Computed values

| Compound | Symmetry | Method | Remark | ΔE_mix vs. P-43m In3GaAs4 and P-43m Al3GaAs4 [meV per atom] |
|---|---|---|---|---|
| AlIn2GaAs4 | P-42m | r²SCAN+D3(BJ) | doubtful: it includes the strain energy of another functional's geometry | 7.638 |